Task: estimate the SCAN result for monoclinic TaNbSe5 (No. 8).
Answer: computed minimum direct band gap 0.811 eV

Q: What does PET-OMat-S (machine-learned potential) give for MnFeNi2P2 (Pmn21) (-1% uniaxial strain along [100])?
A: The average volume per atom is 11.1 Å³/atom.

Q: What does GGA-PBE give for trigonal Ge7Si (No. 156)?
A: The heat of formation is 0.02 eV/atom.

Task: estimate the GW (G0W0 from PBE) result for C (Fd-3m).
Answer: computed bandgap 5.40 eV
Experiment gives it a band gap of 5.3 eV (diamond, 298 K).

Q: What does DFT-LDA give for rhombohedral PbGeSe3 (No. 160) (remark: doubtful: it includes the strain energy of another functional's geometry)?
A: The heat of formation is -0.19 eV/atom.

Q: What does DFT-LDA give for tetragonal Ca3BN3 (No. 123)?
A: The m_e* is 0.36 m₀.

Q: What does r²SCAN give for chalcopyrite CuAlSe2 (-1.5% equibiaxial strain in (001))?
A: The computed bandgap is 1.59 eV.
Experimentally, unstrained CuAlSe2 (I-42d) has a band gap of 2.6 eV.

Q: What does r²SCAN give for hexagonal WMoO4 (No. 187)?
A: The m_e* is 0.64 m₀.